RuTi in Pm-3m, No. 221, vacancy-assisted antimony migration, Ru-site substitutional–vacancy pair, vacancy also on the Ru site / optB86b-vdW on r²SCAN geometries (remark: the same calculation in r2SCAN missed its lab check; a structure wasn't relaxed in its final electronic state; an upper bound) / extrinsic diffusion activation energy (fixed vacancy concentration): 3.81 eV
clean (10-10) surface of β-Si3N4, surface N atom (bonded to 3 Si; 2.0 Å below the adsorbate-free surface's top heavy atom) beside reacted acetic acid (split into C2H3O2 (on Si) and H (on N)), surface coverage 0.76 nm⁻² / r²SCAN ΔSCF on r²SCAN+rVV10 geometries (remark: its lab check passed, but had no case like this; other products may be lower) / BE(N 1s) relative to E_vac of the surface prior to adsorption (single-line experimental calibration): 403.13 eV / N 1s BE shift from the substrate signal: -0.38 eV / initial-state contribution to the N 1s core-level shift relative to the substrate peak: -0.38 eV / final-state relaxation term in BE(N 1s) − BE(substrate N 1s): 0.00 eV